* SrCa5Mg4 in P4/mmm, (110) face, 8.4 Å thick layer: HSE06 hybrid DFT (remark: doubtful: it includes the strain energy of another functional's geometry) surface energy γ 0.53 J m⁻²